tantalum monoboride (TaB), (001) surface slab, approx. thickness 8 Å, W instead of the outermost Ta | BLYP | DOS within ~0.2 eV of EF 0.582 states/eV per atom
Sb2Se2Te, sheet | PBE | EA 4.8 eV
Sn2Ni3Sb2 (C2/m), (001) surface, slab thickness = 5.2 Å | PBE | DOS within ~0.2 eV of EF 0.613 states/eV per atom
InGaSe2 (P-3m1) | PET-OMat-S+D3(BJ) (machine-learned potential) | VRH shear modulus G 15.48 GPa | VRH Young's modulus 39.55 GPa | elastic modulus C11 71.77 GPa | elastic modulus C12 24.22 GPa | elastic modulus C13 11.79 GPa | elastic modulus C33 41.26 GPa